Calculated properties

Within r2SCAN meta-GGA, a (10-10) slab of Ba2SrS3 in P-3m1 (7.6 Å film) is found to have an electron affinity of 2.33 eV. Within r2SCAN meta-GGA, a (010) slab of Ag3AuS2 in Ibam (19.0 Å film) is found to have an electron affinity of 3.55 eV. A sheet of Ti2SnPtSe8 in C2/m (2 layers) was studied in HISS, where its electron affinity equals 5.26 eV. The point defect Se_S in a sheet of zirconium(IV) sulfide (ZrS2) (3.12% Se) was studied in r2SCAN meta-GGA, where its electron affinity equals 5.24 eV. Within HSE06 hybrid DFT, a (001) slab of ScGaO3 in C2/c (7.9 Å film) is found to have an electron affinity of 2.65 eV. Within WC, the (110) surface of BeZnTe2 in I-42d (10.3 Å film) is found to have an electron affinity of 3.28 eV. Within r2SCAN+D3(BJ)-ATM, a (11-20) slab of SrAl2Ge2O8 in P-3 (8.0 Å film) is found to have an electron affinity of 3.73 eV. Within PBEsol+D3, a (010) slab of CdZnS2 in Cm (5.9 Å film) is found to have an electron affinity of 3.73 eV.